Simulation summary

With DFT (r2SCAN), we obtain for UCr6P4 (uranium chromium phosphide) in Pmmn a Bader volume averaged over U sites of 19.1 Å^3, a Bader volume averaged over Cr sites of 10.9 Å^3 and a Bader volume averaged over P sites of 17.5 Å^3.